Computed values

TPSS run on PtTe4V (No. 10) finished: net magnetic moment μ = 0.28 μB/atom
r2SCAN run on C2TaZr (No. 166) finished: N(E) within ~0.2 eV of E_F = 0.232 states/eV per atom
PBEsol run on Ga2AlSb3 (P3m1), -1% biaxial strain in the (10-10) plane finished: lattice parameter c = 21.14 Å, crystallographic density D_x = 5.197 g/cm³, average nearest-neighbor distance ⟨d_NN⟩ = 2.635 Å, minimum first-shell coordination distance d_min of Sb = 2.633 Å, longest center-to-vertex distance in the Sb coordination polyhedron = 2.656 Å, out-of-plane strain normal to (10-10) = 0.616 %
LAK run on CsPbClI2 (P4/mmm) finished: calculated band gap E_g = 2.08 eV
PBE run on Li2NbO6Ta (No. 148) finished: hole conductivity effective mass (directional harmonic mean) = 1.780 m_0, VRH shear modulus G = 98.57 GPa, VRH-averaged elastic modulus E = 240.6 GPa, elastic stiffness c11 = 264.7 GPa, elastic stiffness c12 = 50.53 GPa
PBEsol run on GdPtSb (F-43m) finished: net magnetic moment μ = 2.33 μB/atom
PBE run on LaN4Sc3 (No. 221), 50% unlike-species pairs, Imma ordering finished: V/N = 13.6 Å^3/atom
PBE run on h-scandium nitride finished: calculated lowest direct band-gap energy E_dir = 1.173 eV; vs observed: ScN (rock-salt, Fm-3m): smallest direct gap 2.1 eV
SevenNet-l3i5 (machine-learned potential) run on SnTiO2 (R-3m) finished: elastic stiffness c11 = 201.9 GPa, elastic stiffness c12 = 81.07 GPa, elastic stiffness c13 = 3.59 GPa, elastic stiffness c33 = 36.86 GPa, elastic stiffness c44 = -3.80 GPa
PBEsol run on cubic double perovskite Sr2MnMoO6 (Fm-3m) finished: N(E) within ~0.2 eV of E_F = 0.259 states/eV per atom, spin polarization around the Fermi energy = -57.33 %
LDA (VWN) run on CrMoN2 (No. 164), using the WMoN2 cell parameters finished: net magnetic moment μ = 0.00 μB/atom
WC run on Cr2SnV (No. 225) (remark: doubtful) finished: net magnetic moment μ = 0.73 μB/atom
PBEsol run on Ba2MnSb4V (No. 119), +3% biaxial strain in (001), no Poisson relaxation (remark: not the ground state) finished: calculated band gap E_g = 0.00 eV
WC run on Mg3Te4Zn (No. 65) finished: calculated lowest direct band-gap energy E_dir = 0.475 eV
r2SCAN run on wurtzite gallium antimonide, +1% equibiaxial strain in (0001) finished: V/N = 29.1 Å^3/atom
PBE run on tin disulfide (SnS2), sheet finished: ionization potential = 6.82 eV